Computed values

tetragonal LiScSi in P4/nmm / r2SCAN meta-GGA / volume: 18 Å³ per atom
HfNbHS4 in P63/mmc / HSE06 hybrid DFT / computed least direct gap: 2.11 eV